Simulation summary

We ran HSE06 hybrid DFT on trigonal NaInSe₂ [P3̄m1, trigonal] ((0001) biaxial strain, ε = -1%) and found that its computed smallest direct gap is 2.113 eV.
When monoclinic BaLi₂HfSe₃S [Cm, monoclinic] is calculated with HSE06 hybrid DFT (remark: doubtful: it includes the strain energy of another functional's geometry), the energy of formation is -1.66 eV per atom.
When BaMg3Se4 [Pm-3m] is calculated with BLYP (remark: doubtful: it includes the strain energy of another functional's geometry), the energy of mixing from MgSe and BaSe in the Fm-3m structure is 273.2 meV/atom.
We ran HSE06 hybrid DFT on orthorhombic Ti₅Pd [Cmmm, orthorhombic] and found that its lowest optical phonon at the zone centre (negative if imaginary) is 45.47 cm⁻¹.